Simulation summary

Ta3W13 (Amm2) by HISS => electronic density of states near the Fermi level (within about 0.4 eV) 0.266 states/eV per atom
Ba4SnSi3Ge4 (P1) by r²SCAN => mass density 5.137 g/cm³, mean nearest-neighbor separation 2.783 Å, unit cell dimension a 5.430 Å, b-axis lattice constant 7.323 Å, cell parameter along the c axis 8.477 Å, average distance from Si to its 3 nearest neighbors 2.548 Å
Pd<sub>2</sub>Ge<sub>3</sub> (Pnma) by HSE (remark: doubtful: it includes the strain energy of another functional's geometry) => enthalpy of formation -0.38 eV/atom
SrAu<sub>4</sub>ZnIn, (100) film, t ≈ 7 Å, outermost Au atoms replaced with Cu by GGA-PBEsol => work function Φ 4.03 eV
Al<sub>2</sub>NP (P3m1), Se<sub>P</sub> (site 2 of 2), substituted fraction x = 1/8 by HSE => calculated largest gap near E<sub>F</sub> 0.649 eV, calculated energy gap between occupied and unoccupied states 0.000 eV
ScInS<sub>3</sub>, sheet by HSE => calculated largest gap near E<sub>F</sub> 3.017 eV, calculated energy gap between occupied and unoccupied states 3.017 eV
hcp cobalt (P6<sub>3</sub>/mmc), Re<sub>Co</sub>, substituted fraction x = 1/36 by MACE-MPA-0 (machine-learned potential) => substitutional energy 0.40 eV
Mg<sub>3</sub>Zn<sub>4</sub>S<sub>2</sub>Se<sub>5</sub> (R3m), As<sub>S</sub> (next to 4 Zn), substituted fraction x = 1/6 by GAM => net magnetic moment of the simulation cell (spin only) 1 Bohr magnetons, max. atomic spin moment m<sub>s</sub> 0.258 Bohr magnetons
shcherbinaite (vanadium pentoxide), Mn<sub>V</sub>, 12.5% Mn substitution by r²SCAN => net magnetic moment of the simulation cell (spin only) 2 Bohr magnetons, max. atomic spin moment m<sub>s</sub> 1.613 Bohr magnetons
Sc4InAl2N7 (R-3m), Zn substituting for Al, 16.7% Zn by r²SCAN => unit cell dimension a 3.138 Å, cell parameter along the c axis 53.08 Å, ⟨d<sub>NN</sub>⟩ (dopant site, 6-fold coordination) 2.244 Å, relative change in volume per atom 0.889 %
Nb2Pd9Bi (P4/mmm), neutral Pd-on-Nb antisite, 24-atom cell, from the pure elements by HSE (remark: doubtful: it includes the strain energy of another functional's geometry) => E<sub>form</sub> 0.51 eV
Ca<sub>5</sub>Ag<sub>4</sub>Zn (P4/mmm), (101) slab, film 3.6 angstroms in thickness by HSEsol => work function Φ 3.09 eV
Mg5Zn (R32), Hg substituting for Zn, 1 in 8 by HISS (remark: doubtful) => electronic density of states near the Fermi level (within about 0.4 eV) 0.270 states/eV per atom
calcium hafnate (Cmcm) by MS-PBEl => calculated largest gap near E<sub>F</sub> 4.374 eV, calculated energy gap between occupied and unoccupied states 4.374 eV
Pd2B (Pnnm), Ge substituting for Pd, 1 in 16 by r²SCAN => substitutional energy 2.30 eV
HgZnS2 (Pmn21), (110) surface, 10.6 Å film by LDA => ionization energy 6.04 eV